Simulation summary

We ran TPSS on Si$_{2}$CGe (space group R3m) and found that its density of states N(E) averaged over approximately E$_{F}$ ± 0.4 eV is 0.181 states/eV per atom.